First-principles data

r2SCAN, by a search for non-collinear orders predicts that MnRh in Pm-3m has a total magnetic moment allowing for noncollinear order of 0.00 μB per formula unit.